Crystal, Symmetry, Functional, Remark, Result
In₄La₃Ge(101) surface, "I4/mcm, No. 140", r2SCAN, "on (101), with the saddle 0.11 eV below the gas", ΔE‡_diss from NH₃(g) (r²SCAN) 0.00 eV
TlPd₅P, "P4/mmm, No. 123", r2SCAN, -, ΔHf -0.45 eV atom⁻¹
In₂Mg₃Se₆, "R3̄m, No. 166", r2SCANh, -, magnetization M 0.00 μ_B/atom
LaMnC, P4/nmm, r2SCAN+rVV10, the magnetic order is undecided, maximum local magnetic moment 1.78 μB; net magnetization 0.39 T; absolute spin polarisation at the Fermi level 28 %; E(lowest non-FM order) − E(FM) 3 meV per magnetic atom